DFT results

At the rev-vdW-DF2 level, *CF3C(O)O → *CF2C(O)O + *F over Ru(0001) shows a C-F distance in the transition state (breaking bond) of 1.95 Å, a magnitude of the transition state's imaginary frequency (rigid slab) of 307 cm-1, a net Bader charge on the adsorbate in the transition state of -0.96 e and a zero-point correction to the forward barrier of -0.08 eV.

According to rev-vdW-DF2, *CF3CO → *CF2CO + *F over Ir(211) has a C-F distance in the transition state (breaking bond) of 2.07 Å, a magnitude of the transition state's imaginary frequency (rigid slab) of 288 cm-1, a net Bader charge on the adsorbate in the transition state of -0.65 e and a zero-point correction to the forward barrier of -0.07 eV.

At the rev-vdW-DF2 level, surface decomposition of CF3C(O)CC(CF3)O* to CF2C(O)CC(CF3)O* + F* on the Al termination of θ-CuAl2(001) shows a C-F distance in the transition state (breaking bond) of 1.48 Å, a magnitude of the transition state's imaginary frequency (rigid slab) of 34 cm-1, a net Bader charge on the adsorbate in the transition state of -3.37 e and a zero-point correction to the forward barrier of -0.02 eV.

According to rev-vdW-DF2, the reaction CF* → C* + F* on Mo(110) has a C-F distance in the transition state (breaking bond) of 1.71 Å, a magnitude of the transition state's imaginary frequency (rigid slab) of 288 cm-1, a net Bader charge on the adsorbate in the transition state of -1.38 e and a zero-point correction to the forward barrier of -0.04 eV.

According to rev-vdW-DF2, *CF3C(O)CC(O)O → *CF2C(O)CC(O)O + *F over Cu(111) has a C-F distance in the transition state (breaking bond) of 2.01 Å, a magnitude of the transition state's imaginary frequency (rigid slab) of 268 cm-1, a net Bader charge on the adsorbate in the transition state of -1.82 e and a zero-point correction to the forward barrier of -0.06 eV.

According to rev-vdW-DF2, the loss of one F atom from adsorbed CH3F to the Al/Co-terminated CoAl(110) surface, leaving CH3* and F* has a C-F distance in the transition state (breaking bond) of 2.09 Å, a magnitude of the transition state's imaginary frequency (rigid slab) of 300 cm-1, a net Bader charge on the adsorbate in the transition state of -0.55 e and a zero-point correction to the forward barrier of -0.13 eV.

According to rev-vdW-DF2, CH3F_ad → CH3_ad + F_ad on PtSi (011) (Si-terminated, axes b < a < c) has a C-F distance in the transition state (breaking bond) of 1.82 Å, a magnitude of the transition state's imaginary frequency (rigid slab) of 420 cm-1, a net Bader charge on the adsorbate in the transition state of -0.34 e and a zero-point correction to the forward barrier of -0.08 eV.

At the rev-vdW-DF2 level, CF(ads) → C(ads) + F(ads) on Co(0001) shows a C-F distance in the transition state (breaking bond) of 1.87 Å, a magnitude of the transition state's imaginary frequency (rigid slab) of 226 cm-1, a net Bader charge on the adsorbate in the transition state of -0.95 e and a zero-point correction to the forward barrier of -0.05 eV.